At the ωB97M-V/SMD//B3LYP-D4 with 12 explicit outer waters plus a DLPNO-CCSD(T) correction found without them level, the aqueous equilibrium [As(H3SiO4)(OH)2] ⇌ [As(H2SiO4)(OH)2]⁻ + H⁺ (ligand, in any protonation state: silicate) (remark: the same calculation in ωB97M-V/SMD missed its lab check; the method's mean absolute error on like measurements is 1.9 log units) shows a −log Ka at 25 °C of 9.8.
At the ωB97M-V/C-PCM//B3LYP-D4 with no outer waters and a literature proton hydration energy level, the dissociation step [Pd(C2H3O2)(H2O)3]⁺ = [Pd(C2H3O2)(OH)(H2O)2] + H⁺ (aqueous) (ligand, in any protonation state: acetate) (remark: the same calculation in ωB97M-V/SMD missed its lab check) shows a −log Ka at 25 °C of -0.4.